Calculated properties

rutile tin dioxide by DFT (PBEsol) → frequency of the lowest Γ-point optical mode (negative values denote imaginary frequencies) 103.8 1/cm